crystal	system	method	remark	result
OH-terminated α-cristobalite SiO2(101) bearing 4.9 single Si–OH groups per square nanometer	I atom (in I2Sb; bonded to Sb; one of 2 alike) of the adsorbed product of the step O-H* + SbI3 → O-SbI2* + HI, 0.61 nm⁻² coverage	HSE06 ΔSCF on r2SCAN+rVV10 geometries	not checked against measurements; the product may have lower forms; less sure, as electrons probably drifted into a level that the hole pulls down	I 3d5/2 binding energy minus that of I bonded to Sb in gaseous SbI3 -0.70 eV
clean Co(0001) surface	I atom (bonded to C, and to 2 Co of the surface) of intact adsorbed EtI, 1.19 nm⁻² coverage	PBEsol ΔSCF on r2SCAN+rVV10 geometries	not checked against measurements; at best metastable, as a reacted form is lower	core-level I 3d5/2 binding-energy shift (relative to I bonded to C in gaseous EtI, after adding the adsorbate-free surface's work function) -0.76 eV